First-principles data

We ran DFT (r2SCAN) on a neutral Ga vacancy (V_Ga) (site 3 of 5) in Ga7AlSb8 (space group Pmm2) (32-atom cell) and found that its computed largest E_g near the Fermi energy is 0.483 eV and its computed energy separation between the highest filled and lowest empty states is 0.000 eV.